Calculated properties

With r2SCAN+D4, we obtain for AlSb (F-43m) (on the lattice of GaSb) a harmonic average of the effective mass of holes over crystal directions of 0.210 m₀. In the lab, unstrained AlSb (F-43m) shows a hole mass of 0.4 m_e (mean value).

Calculations on a 2D sheet of ordered In<sub>0.5</sub>Ga<sub>0.5</sub>S with GGA-PBE (remark: doubtful) yield a harmonic average of the effective mass of holes over crystal directions of 2.485 m₀.

Calculations on KH<sub>2</sub>PO<sub>3</sub>S (Cm, No. 8) (+3% biaxial strain in the (100) plane) with GGA-PBEsol (remark: doubtful) yield a harmonic average of the effective mass of holes over crystal directions of 8.000 m₀.

Calculations on tetragonal LaOCl (P4/nmm, No. 129) (+1.5% biaxial strain in the (100) plane) with PBEsol+D3(BJ) (remark: doubtful) yield a harmonic average of the effective mass of holes over crystal directions of 1.008 m₀.

With GGA-PBEsol, we obtain for a 2D sheet of MgSnO<sub>2</sub> (-2% biaxial strain in its plane) (remark: doubtful) a harmonic average of the effective mass of holes over crystal directions of 1.631 m₀.

Calculations on Mg2ZnSTe2 (P3m1) with GGA-PBE yield a harmonic average of the effective mass of holes over crystal directions of 0.366 m₀, a VRH shear modulus G of 13.27 GPa, a Young's modulus (Voigt–Reuss–Hill average) of 35.78 GPa, a C<sub>11</sub> of 55.47 GPa and a C<sub>12</sub> of 29.60 GPa.

Calculations on a 2D sheet of AgP<sub>2</sub>BiSe<sub>6</sub> with GGA-PBE (remark: doubtful) yield a harmonic average of the effective mass of holes over crystal directions of 1.097 m₀.

Calculations on anhydrite (CaSO4) (Cmcm) (+1% biaxial strain in the (100) plane) with GGA-PBEsol (remark: doubtful) yield a harmonic average of the effective mass of holes over crystal directions of 3.530 m₀.

Calculations on In<sub>5</sub>Cl<sub>9</sub> (R-3c, No. 167) with revTPSS (remark: doubtful) yield a harmonic average of the effective mass of holes over crystal directions of 2.836 m₀.

With GGA-PBEsol, we obtain for Sc3InGaN5 (Cm) a harmonic average of the effective mass of holes over crystal directions of 0.483 m₀.

Calculations on PbZrBa<sub>2</sub>O<sub>6</sub> (P4/mmm, No. 123) with GGA-PBE (remark: doubtful: the gap is so narrow that the bands may be inverted) yield a harmonic average of the effective mass of holes over crystal directions of 1.564 m₀.

With r2SCAN+rVV10, we obtain for Al<sub>3</sub>B<sub>4</sub>N<sub>7</sub> (Cm, No. 8) a harmonic average of the effective mass of holes over crystal directions of 1.297 m₀.

Calculations on ScCuSi<sub>2</sub>O<sub>6</sub> (C2/c, No. 15) with GGA-PBE yield a harmonic average of the effective mass of holes over crystal directions of 3.040 m₀.

With PW91, we obtain for Al<sub>2</sub>GaAsSb<sub>2</sub> (Pm, No. 6) (+1.5% shear strain between [010] and [100]) a harmonic average of the effective mass of holes over crystal directions of 0.267 m₀, a strain-induced change in total energy of 0.785 meV atom⁻¹ and a tangential stress of 0.597 GPa.

Calculations on SnSi<sub>5</sub>Ge<sub>6</sub> (C2, No. 5) (+2% biaxial strain in the (010) plane, other dimensions held) with GFN1-xTB (tight binding) yield a harmonic average of the effective mass of holes over crystal directions of 0.157 m₀, a strain-induced change in total energy of 9.340 meV atom⁻¹ and an average in-plane stress (tensile positive) of 2.985 GPa.

With GGA-PBEsol, we obtain for a sheet of GaS a harmonic average of the effective mass of holes over crystal directions of 3.196 m₀.

Calculations on ordered In<sub>0.8</sub>Ga<sub>0.2</sub>P<sub>0.8</sub>As<sub>0.2</sub> (Cm, No. 8) (-2% biaxial strain in the (001) plane) with GGA-PBEsol yield a harmonic average of the effective mass of holes over crystal directions of 0.308 m₀, a strain-induced change in total energy of 6.536 meV atom⁻¹ and an average in-plane stress (tensile positive) of -2.129 GPa.

Calculations on PbMgSeTe (P3m1) (at 1.5 GPa) with WC yield a harmonic average of the effective mass of holes over crystal directions of 0.420 m₀.

With SCAN, we obtain for ordered Hf<sub>0.5</sub>Zr<sub>0.5</sub>O<sub>2</sub> (Pc, No. 7) (+2.4% uniaxial strain along [010]) a harmonic average of the effective mass of holes over crystal directions of 2.215 m₀.

With PW91, we obtain for Hf<sub>2</sub>PbBaO<sub>6</sub> (P4/mmm, No. 123) (remark: doubtful) a harmonic average of the effective mass of holes over crystal directions of 1.592 m₀.

Calculations on defect chalcopyrite CdGa2Se4 (I-4) with r2SCAN meta-GGA yield a harmonic average of the effective mass of holes over crystal directions of 0.383 m₀.

Calculations on ZnPbSSe (Pmm2, No. 25) with r2SCAN meta-GGA yield a harmonic average of the effective mass of holes over crystal directions of 0.547 m₀.

Calculations on ordered SnS<sub>1.8</sub>Se<sub>0.2</sub> (P3m1, No. 156) with GGA-PBE yield a harmonic average of the effective mass of holes over crystal directions of 0.542 m₀.

With GGA-PBE, we obtain for SnSi<sub>5</sub>C<sub>6</sub> (P3m1, No. 156) (+2.25% biaxial strain in the (0001) plane, other dimensions held) a harmonic average of the effective mass of holes over crystal directions of 0.628 m₀ and an average in-plane stress (tensile positive) of 10.37 GPa.

With DFT-LDA, we obtain for Ga<sub>3</sub>PAs<sub>2</sub> (I-4m2, No. 119) a harmonic average of the effective mass of holes over crystal directions of 0.115 m₀.

Calculations on ordered W<sub>0.25</sub>Mo<sub>0.75</sub>O<sub>3</sub> (Pm, No. 6) (+2.4% uniaxial strain along [100]) with rev-vdW-DF2 yield a harmonic average of the effective mass of holes over crystal directions of 1.848 m₀, a strain-induced change in total energy of 3.300 meV atom⁻¹ and a uniaxial stress (tension positive) of 3.374 GPa.

Calculations on Al6P2As3Sb (Cm) (on the lattice of Ga6P2As3Sb) with GGA-PBE (remark: doubtful) yield a harmonic average of the effective mass of holes over crystal directions of 0.289 m₀.

Calculations on AlScO<sub>3</sub> (C2/m, No. 12) (+1.5% biaxial strain in the (001) plane) with GGA-PBEsol yield a harmonic average of the effective mass of holes over crystal directions of 2.181 m₀, a strain-induced change in total energy of 4.930 meV atom⁻¹ and an average in-plane stress (tensile positive) of 4.917 GPa.

With PBEsol+U, we obtain for Ti2N2FBr (Pmm2) a harmonic average of the effective mass of holes over crystal directions of 0.355 m₀.

Calculations on SiO<sub>2</sub> (I4/mcm, No. 140) with rev-vdW-DF2 yield a harmonic average of the effective mass of holes over crystal directions of 2.659 m₀.

Calculations on ordered Mg<sub>0.25</sub>Cd<sub>0.5</sub>Zn<sub>0.25</sub>Te (Cm, No. 8) (+0.5% uniaxial strain along [001]) with DFT-LDA yield a harmonic average of the effective mass of holes over crystal directions of 0.186 m₀.

Calculations on ZnCdGeO<sub>4</sub> (Imma, No. 74) with WC (remark: doubtful) yield a harmonic average of the effective mass of holes over crystal directions of 3.073 m₀.